Computed values

Crystal & Space group & Functional & Remark & Result \\
\hline
Hf$_2$NiSi$_2$ & C2/m & r2SCAN & - & electronic density of states at the Fermi level N(E$_F$) 0.56 per eV per atom \\
GdCoO3 & Pnma & r2SCAN+U & - & electron effective mass m$_e$* along the c direction 0.75 m_e; electron mass parallel to the a-axis 0.93 m_e; electron m* (∥ b) 4.8 m_e \\
Ba3Mg2Au4In2 & P-3m1 & r2SCAN & - & unscreened Drude plasma frequency ħω_p 3.57 eV; minimum unscreened plasma energy over polarizations 2.82 eV; lowest plasmon energy 7.90 eV; localized surface plasmon resonance quality factor −ε$_1$/ε$_2$ at 633 nm 0.55; solar absorptance α$_s$ (opaque) 36 %; VLT (10 nm film) 35 % \\
BaS$_2$Y & R-3m & r2SCAN+rVV10 & metallic, and in good metals electrons carry most of the heat & bulk/shear modulus ratio 1.65; P-wave velocity V$_P$ 5.21 km/s; transverse elastic wave velocity v$_t$ 3.01 km/s; mean sound velocity v$_m$ 3.34 km/s; T$_{Debye}$ 338 K; minimum lattice thermal conductivity 0.72 W m-1 K-1 \\
La6CuGa & I4/mmm & r2SCAN & - & first-neighbor distance r(La–Cu) 3.20 Å; first-neighbor distance r(La–Ga) 3.20 Å; shortest La–La distance 3.41 Å \\
GaO$_{12}$P$_4$Tl & C2/m & r2SCAN & - & volume 14.7 A^3/atom \\
Co$_2$TaY & P4/mmm & r2SCAN & - & largest sphere-integrated spin magnetisation 1.48 μ_B \\
C$_{33}$H$_{20}$ & I-4 & r2SCAN+rVV10 & - & m$_e$* in the ab plane 22 m_e; electron effective mass m$_e$* along the c direction 1.9 m_e \\
CoFe$_7$N$_2$ & Fm-3m & r2SCAN & - & intraband plasma frequency 3.17 eV; r.m.s. Fermi speed 2.46 ×10⁵ m/s; ρ$_{0λ}$ product 15.2 ×10⁻¹⁶ Ω m²; current spin polarization 29 % \\
AlBiCdTe & R3m & r2SCAN+rVV10 & - & pressure coefficient of the band gap dE_g/dP 121 meV/GPa; calculated band-gap deformation potential dE_g/d ln V -5.35 eV; calculated dE_g^dir/d ln V -5.35 eV; inverse volume compressibility 44.3 GPa \\
LaMn$_2$O$_6$Sr & Imm2 & r2SCAN+U & - & electronic density of states at the Fermi level N(E$_F$) 0.11 per eV per atom \\
HgCd2NpO6 & R3 & r2SCAN & - & calculated minimum vertical gap between the valence and conduction bands 1.81 eV; calculated E$_g$^SOC 1.62 eV \\
CuMg$_5$O$_6$ & C2/m & r2SCAN & - & single-crystal elastic constant C44 92.4 GPa; single-crystal elastic constant C55 105 GPa; single-crystal elastic constant C66 113 GPa; single-crystal elastic constant C15 40.9 GPa; single-crystal elastic constant C25 -16.8 GPa; single-crystal elastic constant C35 24.4 GPa \\
Ge$_4$IrPt & I4$_1$/amd & r2SCAN & - & first-neighbor distance r(Ir–Ge) 2.56 Å; first-neighbor distance r(Pt–Ge) 2.60 Å \\
Ag$_6$F$_{12}$Ge & R-3 & r2SCAN & - & avg. Bader charge (Ag) 0.98 e; avg. Bader charge (Ge) 2.78 e; avg. Bader charge (F) -0.72 e \\
CoNi$_3$P$_4$Y$_2$ & P-4m2 & r2SCAN & - & magnetization 0.12 T; spin polarization at the Fermi level 36 % \\